Computed values

zinc phosphide ZnP2 (Pna21, no. 33), (100) slab, 9.2 Å thick layer by r2SCAN meta-GGA => EA 3.6 eV
Cl17PW6 (Imm2, no. 44) by HSE12s (remark: doubtful: a missing or small moment may come from starting with too little spin, or none) => calculated maximum bandgap in the neighbourhood of the Fermi energy 0.435 eV, calculated highest occupied to lowest unoccupied eigenvalue gap 0.214 eV
francium potassium iodide Fr2KI3 (P-3m1, no. 164) by TPSS (remark: doubtful: it includes the strain energy of another functional's geometry) => ΔEf -1.6 eV atom⁻¹
lanthanum gold nitride LaAuN (P4/nmm, no. 129), (100) slab, 3.6 Å thick layer by DFT (PBEsol) => E_surf 1.1 J m-2